First-principles data

the aqueous equilibrium [TaO(OH)3(H2O)2] + C10H16N2O8 ⇌ [Ta(C10H12N2O8)(OH)(H2O)] + 4 H2O, ligand, in any protonation state: ethylenediaminetetraacetate by PBE0-D3(BJ)/SMD//B3LYP-D4 with 12 explicit outer waters (remark: not checked against measurements, and ωB97M-V/SMD's mean absolute error on binding constants is 1.8 log units) -> base-10 logarithm of the equilibrium constant at 25 °C 14.6
aqueous equilibrium [SiO2(OH)2]²⁻ + C2H5NO2 + H2O ⇌ [Si(C2H4NO2)(OH)5]²⁻, ligand, in any protonation state: glycinate by DLPNO-CCSD(T)/CBS//B3LYP-D4 plus ωB97M-V/SMD solvation with no outer waters (remark: not checked against measurements, and ωB97M-V/SMD's mean absolute error on binding constants is 8.1 log units) -> base-10 logarithm of the equilibrium constant at 25 °C -2.0
substitution step from [TaO(OH)3(H2O)2] + C3H7NO2 to [Ta(C3H7NO2)(OH)5] + H2O in water, ligand, in any protonation state: β-alaninate by PBE0-D3(BJ)/SMD//B3LYP-D4 with no outer waters (remark: not checked against measurements, and ωB97M-V/SMD's mean absolute error on binding constants is 8.1 log units) -> base-10 logarithm of the equilibrium constant at 25 °C 4.2
the aqueous equilibrium [B(OH)4]⁻ + H4SiO4 ⇌ [B(H3SiO4)(OH)3]⁻ + H2O, ligand, in any protonation state: silicate by LC-ωPBE-D3(BJ)/SMD//B3LYP-D4 with no outer waters (remark: not checked against measurements, and ωB97M-V/SMD's mean absolute error on binding constants is 8.1 log units) -> base-10 logarithm of the equilibrium constant at 25 °C 2.0
[NbO(OH)4(H2O)]⁻ + H2O2 = [NbO(O2)(OH)2(H2O)2]⁻ + H2O (aqueous), ligand, in any protonation state: peroxide by PBE0-D3(BJ)/SMD//B3LYP-D4 with no outer waters (remark: not checked against measurements, and ωB97M-V/SMD's mean absolute error on binding constants is 8.1 log units) -> base-10 logarithm of the equilibrium constant at 25 °C 5.6
aqueous-phase reaction [Zr(OH)2(H2O)6]²⁺ + C2H5NO2 → [Zr(C2H5NO2)(OH)2(H2O)4]²⁺ + 2 H2O, ligand, in any protonation state: glycinate by LC-ωPBE-D3(BJ)/SMD//B3LYP-D4 with no outer waters (remark: not checked against measurements, and ωB97M-V/SMD's mean absolute error on binding constants is 8.1 log units) -> base-10 logarithm of the equilibrium constant at 25 °C 7.3
substitution step from [MoF(OH)3(H2O)2] + HF to [MoF2(OH)2(H2O)2] + H2O in water by r2SCAN-D4/SMD//B3LYP-D4 with 12 explicit outer waters (remark: not checked against measurements, and ωB97M-V/SMD's mean absolute error on binding constants is 1.8 log units) -> base-10 logarithm of the equilibrium constant at 25 °C 3.1
binding of HF to [ReO2F3(HF)] in water to give [ReOF5(H2O)] by LC-ωPBE-D3(BJ)/SMD//B3LYP-D4 with no outer waters (remark: not checked against measurements, and ωB97M-V/SMD's mean absolute error on binding constants is 8.1 log units) -> base-10 logarithm of the equilibrium constant at 25 °C -14.6